First-principles data

formula; space group; case; functional; remark; electron effective mass [m_0]
V2OH2F2; C2/c; +2.4% shear strain between [010] and [001]; GGA-PBEsol; doubtful; 2.10